DFT results

With r2SCAN, we obtain for FeNi4Cu2 (C2/m) an average net Bader charge per Fe atom of 0.50 e, an average net Bader charge per Ni atom of -0.12 e and an average net Bader charge per Cu atom of -0.02 e.
Calculations on RhAsP (P21/c) with r2SCAN yield an electron density-of-states effective mass of 4.2 m0, a conduction-band effective DOS at 300 K of 2.2e+20 per cm³, a spacing of the two lowest CBs of 0.00 eV, a hole effective mass of 0.31 m0, a mdh* of 0.89 m0 and a valence-band effective DOS at 300 K of 2.1e+19 per cm³.
Calculations on La2AgMnSe5 (Cmcm) with r2SCAN yield a shear modulus μ of 23.6 GPa, a modulus of elasticity of 63.2 GPa, a Poisson's ratio (μ) of 0.34, a density of 6.34 g/cc, a bulk modulus B of 66.0 GPa and a universal anisotropy factor AU of 0.26.
Calculations on Ba3SnBr2 (Immm) with r2SCAN+rVV10 yield an electric field gradient Vzz at Sn of -4.17 ×10²¹ V/m², an EFG asymmetry parameter η at the Sn site of 0.61, an electric field gradient Vzz at Br of 2.31 ×10²¹ V/m², an EFG asymmetry parameter η at the Br site of 0.58, an unsigned quadrupole coupling constant (QCC) of Br of 17.2 MHz and a maximum bromine nuclear quadrupole resonance (NQR) frequency of 9.10 MHz.
Calculations on K3CaCr2Cl9 (P-3m1) with r2SCAN+U+rVV10 yield a distance between the nearest chromium and chlorine atoms of 2.46 angstrom, a distance between the nearest calcium and chlorine atoms of 2.64 angstrom and a distance between the nearest potassium and chlorine atoms of 3.49 angstrom.
With r2SCAN, we obtain for Ca2MgPt4Si3 (P-4m2) a Fermi-level density of states g(EF) in the presence of SOC of 0.48 per eV per atom and a cohesive energy per atom with spin-orbit coupling (SOC) of 5.02 eV/atom.
With r2SCAN, we obtain for Li2CaZrSe4 (P2/m) an E above hull of 44 meV atom⁻¹, an E_coh of 4.32 eV/atom and a density of 4.32 g/cc.
Calculations on PrTaO4 (P21/c) with r2SCAN shifted to the HSE06 gap (remark: 4f levels left out) yield a direct optical absorption onset E_onset at 1 μm⁻¹ of 5.31 eV, a calculated E_onset − Eg of 0.13 eV, a direct optical absorption onset E_onset at 10 μm⁻¹ of 5.58 eV, an α at 589 nm (direct transitions only) of 0.00 per μm and a maximum theoretical PV efficiency for a 0.5-micrometer-thick absorber (direct absorption only) of 0.0 %.
Calculations on Li9Ge4 (Cmcm) with r2SCAN yield an average net Bader charge per Li atom of 0.85 e and an average net Bader charge per Ge atom of -1.91 e.
Calculations on Y2CoZn3 (Cm) with r2SCAN yield an Y 4d PDOS per atom integrated over occupied states of 2.5, a barycentre of the filled part of the Y 4d band referenced to the Fermi energy of -1.95 eV, a Co 3d PDOS per atom integrated over occupied states of 7.8, a barycentre of the filled part of the Co 3d band referenced to the Fermi energy of -2.21 eV, a Zn 3d PDOS per atom integrated over occupied states of 9.9 and a barycentre of the filled part of the Zn 3d band referenced to the Fermi energy of -7.28 eV.
With r2SCAN, we obtain for Mg3Ag3Al2 (Immm) a density of 5.28 g/cc.
With r2SCAN, we obtain for BiRuSbO6 (P-31c) an absolute local spin moment on Ru including SOC of 1.12 μB.